First-principles data

Zn2Sc2O5 (P6_3/mmc, no. 194), under biaxial strain of -1.5% in the (11-20) plane by DFT-PBE → E_strained − E_unstrained 3.854 meV atom⁻¹, direction-averaged in-plane stress σip (positive for tension) -3.084 GPa
K2AgAlCl6 (Fm-3m), +0.8% biaxial strain in the (001) plane by PET-MAD-S 1.6+D3(BJ) (machine-learned potential) → E_strained − E_unstrained 0.637 meV atom⁻¹, direction-averaged in-plane stress σip (positive for tension) 0.504 GPa
Ga5As4Sb (R3m, no. 160), under biaxial strain of -1% in the (10-10) plane by DFT-PBE → E_strained − E_unstrained 2.045 meV atom⁻¹, direction-averaged in-plane stress σip (positive for tension) -1.233 GPa
MgZnSn2O6 (R3, no. 146), under biaxial strain of +1% in the (11-20) plane by rigid-ion Morse (force field) → E_strained − E_unstrained 1.798 meV atom⁻¹, direction-averaged in-plane stress σip (positive for tension) 2.477 GPa
MgZnO2 (P3m1, no. 156), -3% uniaxial strain parallel to [11-20] by rigid-ion Morse (force field) → E_strained − E_unstrained 3.295 meV atom⁻¹, uniaxial stress σ (positive in tension) -3.050 GPa
B2NP (R3m, no. 160), under biaxial strain of +1% in the (0001) plane by GFN1-xTB (tight binding) → E_strained − E_unstrained 2.531 meV atom⁻¹, direction-averaged in-plane stress σip (positive for tension) 4.469 GPa
Fe4Co3Ni (Pmm2, no. 25), under biaxial strain of +1% in the (010) plane by DFT-PBEsol (remark: doubtful) → E_strained − E_unstrained 2.735 meV atom⁻¹
Ba2ZrPbO6 (P4/mmm, no. 123), -3% uniaxial strain parallel to [001] by DFT-PBEsol → E_strained − E_unstrained 11.65 meV atom⁻¹, uniaxial stress σ (positive in tension) -8.319 GPa
Ga2NP (P-4m2, no. 115), -1.2% uniaxial strain parallel to [100] by PET-MAD-S 1.6 (machine-learned potential) → E_strained − E_unstrained 1.400 meV atom⁻¹, uniaxial stress σ (positive in tension) -2.294 GPa
rhombohedral aluminum trifluoride, under +2.25% shear between [1-100] and [11-20] by DFT (LDA) → E_strained − E_unstrained 1.264 meV atom⁻¹, shearing stress (τ) 1.759 GPa
WMoO6 (P4cc), +1% biaxial strain in the (110) plane by PET-OMat-S (machine-learned potential) → E_strained − E_unstrained 2.191 meV atom⁻¹, direction-averaged in-plane stress σip (positive for tension) 2.111 GPa
rutile VO2 (P42/mnm), +0.8% biaxial strain in the (001) plane by SevenNet-0 (machine-learned potential) → E_strained − E_unstrained 1.476 meV atom⁻¹, direction-averaged in-plane stress σip (positive for tension) 0.577 GPa
CoNi3Si8 (Pmmm), -1% biaxial strain in the (001) plane by PET-MAD-S 1.6 (machine-learned potential) → E_strained − E_unstrained 2.642 meV atom⁻¹, direction-averaged in-plane stress σip (positive for tension) -3.374 GPa
tungsten disulphide, two-dimensional (2D) nanosheet, uniaxially strained in-plane by +3.2%, normal to a shortest lattice vector, remaining dimensions unchanged by DFT-PBE → E_strained − E_unstrained 12.43 meV atom⁻¹, uniaxial stress (tension positive) 4.188 N/m
MoW3 (Fm-3m, no. 225), under biaxial strain of -1% in the (001) plane by EAM (force field) → E_strained − E_unstrained 5.437 meV atom⁻¹, direction-averaged in-plane stress σip (positive for tension) -5.507 GPa
WMoS4, two-dimensional (2D) nanosheet, +1% in-plane biaxial strain by GFN1-xTB (tight binding) → E_strained − E_unstrained 2.295 meV atom⁻¹, average in-plane stress σ2D (+ tensile, − compressive) 1.184 N/m